Computed values

Formula, Space group, Case, Functional, Electronic DOS in a window of about ±0.4 eV centered on the Fermi energy [states/eV per atom]
Rh6B2Sn5, P-62m, "boron-site oxygen (O_B) (site 1 of 2), 1/4 substitution", DFT-LDA, 0.458